monoclinic Cs3Bi3Te2SSe3 [Cm]
functional: DFT (PBEsol)
remark: doubtful
static εr: 33

tetragonal Sr2SeF2 [I4/mmm]
functional: PET-MAD-S 1.6+D3(BJ) (machine-learned potential)
volume per atom: 20 Å³ per atom

trigonal Hg2Mg4SeTe5 [P3m1], -1.6% strain applied along the [11-20] axis
functional: DFT (PBEsol)
volume per atom: 33 Å³ per atom

tetragonal ScTiCo2 [I4/mmm]
functional: rev-vdW-DF2
magnetic moment per atom: 0.2 μ_B/atom

Mg3Ir2RhIn3 [P-62m]
functional: DFT (PBEsol)
bulk modulus K: 120 GPa

tetragonal BeLiVO4 [I-4], biaxially strained by +2.25% in the (100) plane, cell otherwise fixed
functional: optB88-vdW
calculated band gap: 3.4 eV

BaMg2N2 [P-3m1], at 9 GPa
functional: PET-OMat-S+D3(BJ) (machine-learned potential)
volume per atom: 14 Å³ per atom

Rh3In2S2 [R-3m]
functional: PBEsol+DMFT
calculated band gap: 0.0 eV

NaInSe2 [P-3m1]
functional: r2SCAN meta-GGA
calculated band gap: 1.6 eV

orthorhombic ordered Ba0.75Ca0.25Te [Cmmm]
functional: mBEEF
remark: doubtful
electron band mass: 0.42 m_e

tetragonal MgAg2GeSe4 [I-42m]
functional: r2SCAN meta-GGA
volume per atom: 26 Å³ per atom

tetragonal MgZrRuAg [P4mm]
functional: r2SCAN meta-GGA
in-plane ρλ product: 19.76 10⁻¹⁶ Ω m²
out-of-plane (c-axis) ρλ product: 11.12 10⁻¹⁶ Ω m²

K2GaH5 [P4/mmm]
functional: PBEsol+D3(BJ)
volume per atom: 14 Å³ per atom

rhombohedral ordered HfGa0.5Al1.5 [R-3m]
functional: DFT (PBEsol)
remark: without LO-TO splitting
top zone-centre optical mode: 481 1/cm

GaAl3As2BiSb [Cm]
functional: r2SCAN meta-GGA
volume per atom: 27 Å³ per atom

BaPtBiO6 [P312]
functional: WC
average DOS within approximately ±0.2 eV of the Fermi level: 0.862 states/eV per atom

monoclinic Ba2SrPbS4 [P2/m]
functional: DFT (PBEsol)
elastic Debye temperature θD: 254.8 K

tetragonal Mg2ZnN2 [I4/mmm], +2% strain applied along the [100] axis
functional: vdW-DF-C09
volume per atom: 12 Å³ per atom

HfRuIrAl [F-43m]
functional: r2SCAN meta-GGA
heat of formation: -1.1 eV per atom

cubic Co7Ge [Fm-3m]
functional: MACE-MPA-0 (machine-learned potential)
remark: without LO-TO splitting
top zone-centre optical mode: 262 1/cm

tetragonal NiAuAgIn [I-4m2]
functional: MACE-MPA-0 (machine-learned potential)
bulk modulus K: 106 GPa

orthorhombic Ga2Al3P4As [Imm2], ε_biax = -1.2% in the (010) plane
functional: DFT (PBEsol)
remark: doubtful
direction-averaged optical dielectric constant: 9.393
directionally averaged long-wavelength refractive index: 3.065

orthorhombic KNa2CaH5 [Immm]
functional: PET-OMat-S (machine-learned potential)
heat of formation: -0.3 eV per atom

tetragonal Al3P2Bi [P-4m2]
functional: r2SCAN meta-GGA
ρ: 4.076 g/cm3
average distance from each atom to its closest neighbor: 2.478 Å
unit cell dimension a: 4.076 Å
c: 17.26 Å
mean distance d_avg of the 4 nearest atoms from the Bi site: 2.666 Å